Simulation summary

At the DFT (PBE) level, Rb2TaNbO6 in Pmm2 (at 20 GPa) (remark: doubtful) shows a harmonic average of the effective mass of holes over crystal directions of 1.346 m_e.

According to DFT (PBE), fluorite-type cobalt disilicide has a lowest q = 0 optical phonon frequency ν$_{opt}$ (minus sign if imaginary) of 324.8 cm⁻¹.

According to DFT (PBEsol), Ti$_{3}$Co$_{3}$SiGe$_{2}$ in P$\bar{6}$ has a calculated bandgap energy of 0.0 eV.

At the DFT (PBEsol) level, Ba$_{2}$TiRuO$_{6}$ in P4/mmm (-3% (001) biaxial strain, out-of-plane dimension fixed) shows an average nearest-neighbor distance ⟨d$_{NN}$⟩ of 2.091 Å, a d$_{min}$(Ru–first shell) of 1.922 Å and a longest Ru–X distance (X = first-shell neighbor) of 2.023 Å.

According to LAK, double perovskite barium indium niobate has a V/N of 15 Å³ per atom.

At the HSE06@PBE level, orthorhombic tridymite (SiO2) in C2221 (+1.2% uniaxial strain along [100]) shows a calculated bandgap energy of 7.3 eV. When unstrained SiO2 (amorphous, fused silica) is measured, the band gap is 9.0 eV (298 K).

According to DFT-LDA, LaAl$_{4}$ in I4/mmm has a V/N of 20 Å³ per atom.

At the revTPSS level, HfZr$_{2}$TiO$_{8}$ in C222 shows an effective mass of electrons of 0.85 m_e.

According to PBE+D3(BJ), NbWSe$_{3}$Te in P3m1 ((0001)-plane biaxial strain: +3%) has a density of states N(E) averaged over approximately E$_{F}$ ± 0.2 eV of 0.553 states/eV per atom, an elastic strain energy of 20.14 meV atom⁻¹ and an average in-plane normal stress (+ tensile, − compressive) of 5.090 GPa.

According to WC, Li$_{2}$VNbO$_{6}$ in R3 has a formation energy from the elements of -2.5 eV per atom.

According to SevenNet-l3i5 (machine-learned potential), PtPdNi2 in C2/m (-2% uniaxial strain along [100]) has an elastic strain energy of 3.800 meV atom⁻¹ and an axial stress under uniaxial loading (tensile positive) of -4.519 GPa.

At the PET-OMAD-S+D3(BJ) (machine-learned potential) level, SnSi5C6 in Cm shows a V/N of 11 Å³ per atom.

According to DFT-LDA, Li5AlN2Te in P4/mmm has a harmonic average of the effective mass of holes over crystal directions of 0.540 m_e, a modulus of rigidity (Hill average) of 29.57 GPa, an E$_{Hill}$ of 73.68 GPa, a second-order elastic constant C$_{11}$ of 82.10 GPa and a second-order elastic constant C$_{12}$ of 19.01 GPa.

According to DFT (PBEsol), CdZnS$_{2}$ in P3m1 has an effective mass of electrons of 0.14 m_e.

According to HSE06@PBE, a nanosheet of SnBi$_{2}$Te$_{4}$ has an EA of 4.1 eV.

At the GLLB-SC level, CsRbSnF$_{6}$ in P3m1 ((10$\bar{1}$0)-plane biaxial strain: +2%) shows a harmonic average of the effective mass of holes over crystal directions of 2.190 m_e.